Calculated properties

Formula  Space group  Case  Theory  Remark  Result
MgZr2Ir3  P4/mmm  -  DFT-r2SCAN  -  ρ_0λ along c 74.54 10⁻¹⁶ Ω m²
NaRhSe2  R-3m  -  r2SCAN-L  -  average volume per atom 20.4 Å3/atom
BaPtIn3  I4mm  -  DFT-r2SCAN  without LO-TO splitting  highest-frequency Γ mode without LO–TO splitting 155 cm^-1
BaCuAuF6  C2  -  DFT-r2SCAN  -  mass per unit volume 5.957 g cm⁻³; mean nearest-neighbour distance 2.005 Å; unit-cell parameter c 7.469 Å; ⟨d⟩ from the Cu site to its 4 NNs 1.870 Å
Ba2TlTaO6  Fm-3m  +0.8% uniaxial strain along [001]  DFT-r2SCAN  -  average volume per atom 15.0 Å3/atom
Cd3Hg3S2Se4  P-3m1  -  vdW-DF-cx  -  N(E) within ~0.4 eV of E_F 0.353 states/eV per atom
Y2ScInN4  P4mm  -  SCAN0  -  calculated bandgap 2.46 eV
CdAlSbS  R3m  -  DFT-r2SCAN  -  effective mass of electrons 0.16 m_e
KLaSnF6  P3  -  DFT-HSE06  -  calculated minimum direct band gap 5.371 eV; hole eff. mass (directional harmonic avg.) 2.496 m_e; G_H 19.73 GPa; VRH Young's modulus 51.02 GPa; elastic stiffness c11 59.15 GPa; elastic stiffness c12 28.00 GPa
VNb2Mn3  P4/mmm  -  DFT-PBEsol  -  N(E) within ~0.2 eV of E_F 0.384 states/eV per atom; G_H 99.27 GPa; VRH Young's modulus 262.3 GPa; elastic stiffness c11 468.1 GPa; elastic stiffness c12 127.7 GPa; elastic stiffness c13 134.8 GPa
CsGaSe2  C2/c  at 2 GPa  DFT-PBEsol  -  average volume per atom 29.6 Å3/atom
Ag2RhO2F  P-3m1  -  optB88-vdW  without LO-TO splitting  highest-frequency Γ mode without LO–TO splitting 455 cm^-1